Calculated properties

bismuth telluroiodide (BiTeI) (space group P3m1, No. 156); r2SCAN+D3(BJ); me* 0.34 m_e
SnPtS4 (space group P2/m), sheet, 3 layers; PBE+D3(BJ); me* 0.65 m_e
Lu2AlGaO6 (space group R3, No. 146); PBE; me* 0.40 m_e
ordered Sn0.75Ge0.25Se2 (space group P2/m, No. 10); revPBE+D3(BJ) (remark: doubtful); me* 0.36 m_e
I-copper tungsten sulfide, isolated sheet, 3 layers; LDA; me* 0.58 m_e
AgCrP2Se6 (space group C2, No. 5); PBE; me* 0.91 m_e
AgBiCrMoO8 (space group I-4, No. 82); r²SCAN; me* 1.78 m_e
Li2GeWO6 (space group R-3, No. 148); revPBE; me* 0.83 m_e